RbCaVI4Cl2 (C2) by hybrid DFT (HSE06) → highest spin magnetic moment among all atomic sites 1.956 Bohr magnetons
La3ScNi8 (Cm), neutral La vacancy (next to 4 La and 12 Ni), 36-atom cell by N12 → density of states within about 0.4 eV of the Fermi energy 0.704 states/eV per atom
In4TeS3 (Pm), neutral In vacancy (site 1 of 4), 32-atom cell, from the pure elements by TM (remark: doubtful: it includes the strain energy of another functional's geometry) → formation enthalpy 3.08 eV
Mg9Si5 (P63/m), Zr substituting for Mg (11-fold site), 1 in 18 by DFT (r2SCAN) → a 7.159 angstrom, length of lattice vector c 12.25 angstrom, mean dopant–neighbour distance over the 11 closest atoms 3.058 angstrom, relative change in volume per atom -0.524 %
Mg2BrI3 (Pm) by HSEsol → effective mass of electrons 0.30 m_0
As2GaY6 (P-62m), (10-10) face, film 20.3 angstroms in thickness by hybrid DFT (HSE06) → E_vac − EF 2.86 eV
Pd3Tl2S2 (R-3m), neutral S-on-Tl antisite (6-fold site), 28-atom cell, from the pure elements by DFT-PBEsol → formation enthalpy 1.28 eV
CdS3Zn2 (Cm), indium on the cadmium site (site 2 of 2), substitution level 1/6 by DFT-PBEsol → ΔE_sub 1.17 eV